| Formula | Space group | Case | Method | Result |
|---|---|---|---|---|
| Hf-Zr-Cu compound HfZr₂Cu | P4/mmm, no. 123 | - | r2SCAN meta-GGA | volume 20 Å³/atom |
| Hf₂S₂Se₄Sn | P3m1, no. 156 | - | HSE06+D3(BJ) | formation energy -1.3 eV/atom |
| Al₂CuISe₃ | Cm, no. 8 | - | SevenNet-0 (machine-learned potential) | shear modulus (Hill average) 18.69 GPa; Young's modulus (Hill average) 47.87 GPa; Poisson's ratio (Hill average) 0.281; longitudinal speed of sound in a polycrystal 3.733 km/s; transverse speed of sound in a polycrystal 2.061 km/s; elastic Debye temperature 230.9 K |
| Pd-Ni-Au-In compound PdNiAuIn | Pmmm, no. 47 | biaxial ε∥ = -2%, (001) plane | PBEsol+DMFT | largest lasting moment of a d shell in the paramagnet 0.141 μB; largest instantaneous moment of a d shell 0.983 μB; mass enhancement of the quasiparticles 1.502 |